Relaxed structures from a DFT study of the aqueous cleavage of the Si-Si bond of Si(OH)3-Si(SiH3)3 (a cluster model of silicon) by water; 3 further explicit waters

They can include metastable forms and fragments. Learned potentials proposed many of the starting structures.

The reactants' complex (20 H, 7 O and 5 Si atoms, singlet), relaxed in B3LYP-D4 in a continuum of water:
32
pbc="F F F"
O -0.755 1.239 -2.267
Si -0.251 -0.014 -1.348
O 1.401 -0.068 -1.404
O -0.924 -1.337 -2.048
Si -0.969 0.212 0.874
Si -3.274 0.631 0.883
Si 0.126 1.991 1.938
Si -0.562 -1.736 2.114
O 2.718 2.336 -1.067
O 0.095 -3.723 -1.151
O 2.408 -2.346 -0.422
O 0.378 3.615 -1.713
H -0.396 2.146 -2.064
H 1.843 -0.872 -1.006
H -0.624 -2.226 -1.739
H -3.791 0.763 2.272
H -3.575 1.893 0.155
H -4.012 -0.476 0.218
H -0.212 3.287 1.291
H -0.277 2.071 3.368
H 1.601 1.811 1.88
H 0.898 -1.988 2.248
H -1.136 -1.609 3.48
H -1.18 -2.92 1.46
H 2.972 2.423 -0.136
H 2.328 1.434 -1.141
H 0.206 -4.409 -1.829
H -0.418 -4.145 -0.443
H 2.488 -2.329 0.544
H 1.642 -2.938 -0.604
H 1.26 3.269 -1.423
H -0.007 4.016 -0.919

The products' complex (20 H, 7 O and 5 Si atoms, singlet), relaxed in B3LYP-D4 in a continuum of water:
32
pbc="F F F"
O -3.041 -1.611 -1.497
Si -1.667 -0.752 -1.603
O -1.592 0.55 -0.633
O -1.538 -0.118 -3.105
Si 1.862 1.347 0.203
Si 4.146 1.321 0.742
Si 1.628 1.925 -2.063
Si 0.762 2.92 1.549
O -0.449 -1.823 -1.258
O -3.43 -3.1 0.712
O -1.41 -0.039 1.992
O -0.8 -2.674 1.4
H -3.213 -2.179 -0.697
H -1.534 0.39 0.348
H 1.301 -0.011 0.435
H 4.362 0.92 2.159
H 4.723 2.677 0.547
H 4.888 0.369 -0.128
H 2.703 2.88 -2.444
H 1.751 0.718 -2.923
H 0.319 2.571 -2.335
H -0.66 3.078 1.15
H 1.436 4.238 1.396
H 0.818 2.535 2.984
H 0.465 -1.503 -1.31
H -0.149 -3.26 1.815
H -2.513 -3.104 1.075
H -1.597 -0.713 -3.867
H -1.176 -0.995 1.944
H -2.278 -0.014 2.423
H -0.49 -2.517 0.481
H -3.628 -4.027 0.508

An intermediate (20 H, 7 O and 5 Si atoms, singlet), relaxed in B3LYP-D4 in a continuum of water:
32
pbc="F F F"
O 0.284 -0.659 2.542
Si -0.552 -0.179 1.173
O -2.156 -0.528 1.709
O -0.903 1.457 0.972
Si -0.557 -1.545 -0.745
Si -1.693 -0.363 -2.42
Si 1.56 -2.123 -1.567
Si -1.758 -3.531 -0.413
O 2.53 2.137 2.248
O 1.335 0.368 0.596
O 1.554 2.11 -1.453
O 0.748 3.602 0.741
H -0.294 -0.956 3.26
H -2.34 -1.435 1.993
H -1.826 1.667 1.182
H -3.046 0.042 -1.95
H -0.953 0.875 -2.79
H -1.862 -1.175 -3.657
H 1.444 -3.149 -2.64
H 2.412 -2.694 -0.489
H 2.264 -0.947 -2.143
H -1.776 -4.347 -1.657
H -1.147 -4.357 0.664
H -3.168 -3.252 -0.026
H 2.261 2.077 3.177
H 1.964 2.844 1.86
H 1.808 0.91 1.286
H 1.386 0.927 -0.228
H 0.842 2.028 -2.107
H 1.277 2.847 -0.865
H 0.301 4.45 0.879
H 0.061 2.899 0.866

An intermediate (20 H, 7 O and 5 Si atoms, singlet), relaxed in B3LYP-D4 in a continuum of water:
32
pbc="F F F"
O 0.916 -4.489 -0.826
Si 0.745 -2.96 -0.284
O 1.472 -2.796 1.163
O -0.845 -2.591 -0.24
Si -1.473 0.72 0.026
Si -1.021 2.87 0.852
Si -0.632 1.08 -2.138
Si -3.749 1.03 -0.454
O 2.494 0.955 1.645
O 1.567 -1.989 -1.334
O 3.061 0.172 -0.634
O 0.551 -0.528 2.396
H 0.463 -5.211 -0.365
H 1.184 -2.037 1.724
H 1.714 0.389 2.004
H -1.645 3.106 2.19
H -1.458 4.025 0.006
H 0.447 3.082 1.064
H 0.822 1.43 -2.124
H -1.285 2.168 -2.933
H -0.731 -0.142 -2.996
H -4.105 2.284 -1.191
H -4.302 -0.083 -1.287
H -4.589 1.051 0.784
H 2.171 1.873 1.581
H 2.517 -0.618 -0.884
H 1.233 -1.884 -2.239
H -1.08 -1.658 -0.001
H 2.724 0.618 0.647
H 2.814 0.86 -1.274
H 0.229 -0.467 3.311
H -0.208 -0.257 1.809

An intermediate (20 H, 7 O and 5 Si atoms, singlet), relaxed in B3LYP-D4 in a continuum of water:
32
pbc="F F F"
O -2.26 -3.545 -1.5
Si -1.354 -2.226 -1.226
O -0.303 -2.518 -0.026
O -0.776 -1.806 -2.666
Si 1.084 0.219 1.425
Si 1.936 0.976 3.478
Si 3.139 -0.069 0.328
Si 0.542 2.325 0.539
O -2.263 -0.343 1.714
O -2.322 -0.943 -0.682
O 0.756 0.33 -2.918
O -2.654 1.154 -1.989
H -2.623 -4.045 -0.753
H 0.08 -1.756 0.488
H -0.194 -0.996 -2.762
H 2.953 2.073 3.409
H 2.594 -0.121 4.251
H 0.854 1.498 4.369
H 4.105 1.07 0.417
H 2.97 -0.316 -1.139
H 3.884 -1.262 0.835
H 0.025 2.228 -0.867
H -0.567 2.983 1.296
H 1.634 3.347 0.465
H -2.57 -1.061 2.293
H -1.281 -0.299 1.843
H -2.466 -0.071 -1.262
H -2.358 -0.7 0.365
H 1.625 0.126 -2.532
H 0.408 1.046 -2.358
H -2.735 0.99 -2.943
H -1.863 1.713 -1.892
